Simulation summary

- zinc-blende GaAs (space group F-43m), K on Ga's site: r²SCAN with HSE06 band edges (remark: not converged with the cell's size; spin-orbit coupling matters here, and is left out) transition level ε(0/−) measured from the VBM 0.44 eV, transition level ε(0/−) measured down from the CBM 0.91 eV
- CH$_3$NCNCH$_2$ adspecies on the Si termination of CoSi$_2$(111): rev-vdW-DF2 (remark: this method missed its lab check) formation energy relative to CH$_4$(g), NH$_3$(g) and H$_2$(g) 4.07 eV
- zinc blende BP, substitutional As impurity at the B site ($\mathrm{As_{B}}$), neutral charge state, defect density 1×10²⁰ cm⁻³: HSE06 (partly with r²SCAN force constants) + T-matrix and Boltzmann transport (remark: the same calculation in r2SCAN missed its lab check; rough, as its electronic state depends on the k-points; the force constants are rough) reduction in lattice thermal conductivity at 300 K 73 %, additional thermal resistivity at 300 K 5.0 m K/kW
- gaseous tert-butylamine (tBuNH2), C atom (bonded to 3 H and C; one of 3 alike), isolated molecule: HSE06 ΔSCF on r²SCAN+rVV10 geometries carbon 1s ionisation energy referred to the vacuum level and calibrated against one measured line 290.34 eV, C 1s binding energy shift relative to C bonded to 4 H in gas-phase CH$_4$ -0.50 eV